monoclinic SnPt2Se6 [C2/m] was studied in rev-vdW-DF2 (remark: doubtful: the gap is so narrow that the bands may be inverted), where its directional harmonic mean hole mass ⟨1/mh*⟩⁻¹ equals 0.349 m₀.
monoclinic C4HN5 [P21/c] ((010) biaxial strain, ε∥ = +2.4%, ε⊥ = 0) was studied in rVV10 (remark: doubtful), where its directional harmonic mean hole mass ⟨1/mh*⟩⁻¹ equals 6.765 m₀.
15R-silicon carbide (+0.8% uniaxial deformation along [1-100]) was studied in DFT-r2SCAN, where its directional harmonic mean hole mass ⟨1/mh*⟩⁻¹ equals 0.594 m₀, its strain energy per atom equals 1.002 meV/atom and its uniaxial stress (tension positive) equals 3.965 GPa. In the lab, SiC (6H, P63mc) shows a hole mass of 1 m_e (p-type, Hall measurements).
Within r2SCAN+D3(BJ), triclinic HfPtS4 [P1] (remark: doubtful) is found to have a directional harmonic mean hole mass ⟨1/mh*⟩⁻¹ of 1.121 m₀.
Within DFT-PBEsol, GaB2NP2 [P3m1] (on the lattice of GaB2NAs2) is found to have a directional harmonic mean hole mass ⟨1/mh*⟩⁻¹ of 0.347 m₀, a shear modulus (VRH average) of 112.1 GPa, a Young's modulus E in the Hill approximation of 246.3 GPa, an elastic stiffness c11 of 267.2 GPa and an elastic stiffness c12 of 22.49 GPa.
Na2InGaS4 [Amm2] was studied in sX-LDA (remark: doubtful), where its directional harmonic mean hole mass ⟨1/mh*⟩⁻¹ equals 1.579 m₀.
Within HSE06+D3(BJ), C8H7BrO2 [P-1] (at 6 GPa) (remark: doubtful) is found to have a directional harmonic mean hole mass ⟨1/mh*⟩⁻¹ of 1.787 m₀.
Within DFT-PBEsol, trigonal MgCd2S3 [P3m1] is found to have a directional harmonic mean hole mass ⟨1/mh*⟩⁻¹ of 0.395 m₀.
Within r2SCAN+D3(BJ), rhombohedral CNH6F [R3m] (remark: doubtful) is found to have a directional harmonic mean hole mass ⟨1/mh*⟩⁻¹ of 3.706 m₀.
tetragonal Bi2Sb4O8BrCl [I4/mmm] was studied in AM05, where its directional harmonic mean hole mass ⟨1/mh*⟩⁻¹ equals 0.731 m₀.
monoclinic CHN5O3 [Cc] (-0.8% uniaxial deformation along [001]) was studied in r2SCAN+rVV10, where its directional harmonic mean hole mass ⟨1/mh*⟩⁻¹ equals 4.151 m₀.
Within r2SCAN+D3(BJ), monoclinic SbAs5S3Se6 [Cm] (+3% uniaxial deformation along [100]) is found to have a directional harmonic mean hole mass ⟨1/mh*⟩⁻¹ of 0.383 m₀, a strain energy per atom of 0.290 meV/atom and a uniaxial stress (tension positive) of 0.444 GPa.
Within DFT (LDA), monoclinic SnS2O8 [C2/m] (at a pressure of 3 GPa) (remark: doubtful) is found to have a directional harmonic mean hole mass ⟨1/mh*⟩⁻¹ of 4.767 m₀.
trigonal PbNi2Br6 [P-31m] was studied in DFT-HSE06, where its directional harmonic mean hole mass ⟨1/mh*⟩⁻¹ equals 2.682 m₀ and its highest spin moment of any atom equals 1.649 μ_B.
Within DFT-r2SCAN, MgCd2ZnSe4 [P-42m] is found to have a directional harmonic mean hole mass ⟨1/mh*⟩⁻¹ of 0.337 m₀, a shear modulus (VRH average) of 18.52 GPa, a Young's modulus E in the Hill approximation of 49.89 GPa, an elastic stiffness c11 of 69.41 GPa and an elastic stiffness c12 of 46.99 GPa.
tetragonal ZrSnSi2O8 [I-4] was studied in DFT-r2SCAN (remark: doubtful), where its directional harmonic mean hole mass ⟨1/mh*⟩⁻¹ equals 1.706 m₀.